Crystal, System, Functional, Remark, Result
the aqueous cleavage of the Si-N bond of Si(NHSiH3)3-NH2 (a cluster model of silicon nitride) by NH3, "3 further explicit waters, etchant at 1 mol/L, associative path", r²SCAN-D4/SMD//B3LYP-D4, this method missed its lab check; ωB97M-V's Si-N barriers are far below those from measured etch rates, "overall free-energy barrier ΔG‡ (25 °C, largest climb from the reactants or any earlier minimum) 66.9 kJ/mol; log10(k_Eyring/s⁻¹) per bond at 25 °C with 1 mol/L etchant 1.1"
gas-phase metathesis [CoCl2(tmeda)] + AlH(CH3)2 → [CoHCl(tmeda)] + Al(CH3)2Cl, tmeda: tetramethylethylenediamine, ωB97X-D3(BJ), -, R_Co–Cl (reacting bond in reactant 1) 2.21 angstrom; BO_Mayer(Co–Cl) of the reacting bond in reactant 1 0.85; Hirshfeld atomic charge on cobalt in reactant 1 0.26 e; Al–H interatomic distance for the bond undergoing reaction in the second reactant 1.59 angstrom; Mayer bond order (MBO) of the reactive Al–H bond in the second reactant 0.94; Hirshfeld charge on Al in the second reactant 0.55 e
"F-covered SiO2(0001) (α-quartz, 9.7 F/nm²)", "etch step (*O)SiF3 + *Si-F → *O-*Si + SiF4(g) (SiF4 leaving, with a neighbour's F; once the site has reacted with 1 HF), cell area 1.44 nm²", HSE06-D3(BJ)//r²SCAN+rVV10, one edge is a state of the slab's back, "E_LUMO of the reacted slab (E_vac = 0, any gas product removed) -2.34 eV"
isolated Ti adatom on Cu(110) under 3% biaxial tensile strain, -, transition-state theory on PBEsol with r²SCAN+rVV10's prefactor, "not checked against measurements; the adatom is metastable, as it's lower once it enters or rearranges the surface; the prefactor is assumed, and may be tenfold off; only a scale, as the barrier is under 3 kT", exchange rate per path with a surface atom at 25 °C 2.2e+11 s⁻¹; exchange rate per path with a surface atom at 100 °C 3.6e+11 s⁻¹; exchange rate per path with a surface atom at 250 °C 6.3e+11 s⁻¹; exchange rate per path with a surface atom at 400 °C 8.5e+11 s⁻¹
bare monoclinic ZrO2(-111), "ordered monolayer of the carboxylic acid C13H10O2 (R-COOH → RCOO* + H*, R = biphenyl-4-yl, H* on a surface anion), 2.25 molecules per nm², 1 per cell", rev-vdW-DF2, this kind of calculation missed its lab check; such tilts were far too large, cant angle of the chains from the surface normal 58 °
amorphous Ga2O3, "O atom (bonded to 3 Ga; 2.08 Å from the defect) at interstitial H (charge -1; as a hydroxyl; nearest metals Ga at 2.4 Å, Ga at 2.4 Å, Ga at 2.9 Å, Ga at 3.3 Å and Ga at 3.4 Å)", r²SCAN, such values missed their lab check; a learned potential made the glass; metals trap two of the electrons; includes a lasting rearrangement of the glass, ¹⁷O C_Q 5.41 MHz; EFG asymmetry parameter η 0.44
H loss from SiH3N(CH3)2* to give SiH2N(CH3)2* and H* on the Si-terminated (110) facet of Mo3Si already carrying 5.9 I adatoms per nm², supercell area of 1.35 nm², harmonic transition-state theory on optB88-vdW//rev-vdW-DF2, "the same calculation in rev-vdW-DF2 missed its lab check on clean surfaces' barriers; the layer rearranges into a higher form than its reference, and a lower one may exist; getting through the layer probably has a higher barrier; may be too fast, as any rise to the separated fragments isn't counted", "log₁₀ of the forward rate constant kf (s⁻¹) at 200 °C -3.7; log₁₀ of the forward rate constant kf (s⁻¹) at 300 °C -1.5; log₁₀ of the forward rate constant kf (s⁻¹) at 400 °C 0.0; log10 of the reactive sticking probability at 300 °C, assuming no blocking by the layer -13.6"
product complex of the gas-phase reaction Ru(EtCp)(dmpd) + Si(NH2)4 → Ru(dmpd)(NH2) + Si(NH2)3(cyclo[C(CH2CH3)CHCHCHCH]), "singlet; second reactant: a molecular model of an amino group; surface modeled: silicon nitride; dmpd: 2,4-dimethylpentadienyl", PBE0-D3(BJ)//ωB97X-D3(BJ), not checked against measurements, enthalpy relative to the separated reactants at 298 K 140.1 kJ/mol